First-principles data

Within LAK on r²SCAN geometries, an O atom (bonded to 2 Ga and 1 Zn at 1.85 to 1.93 Å) in glassy InGaZnO4 (defect-free, quenched sample 4) (remark: such values missed their lab check; a learned potential made the glass) is found to have a ¹⁷O quadrupole coupling constant (C_Q) of 2.95 MHz.